Calculated properties

## RuRhCo (space group Pmm2)
r²SCAN results
density of states within about 0.2 eV of the Fermi level: 0.961 states/eV per atom
spin polarisation near the Fermi level: -26.71 %
largest spin moment on one atom: 2.129 μB